First-principles data

We ran r²SCAN+rVV10 on the reaction O-In(NMe2)2* + NH3 → O-In(NH2)(NMe2)* + HNMe2 (co-reactant's ligand exchange; following O-H* + In(NMe2)3 → O-In(NMe2)2* + HNMe2; the grafted In is bonded to one O and one OH of the surface) on α-cristobalite SiO2(101) with 4.9 single silanols per nm² (1.63 nm² cell) (remark: this method missed its lab check on barriers; a barrierless path may exist; a higher saddle may lie on the way; a lower path may exist; the saddle covers only a later part of the step; the starting surface has a lower form) and found that its forward barrier from the adsorbed state is 0.39 eV and its TS energy relative to isolated reactants is -0.50 eV.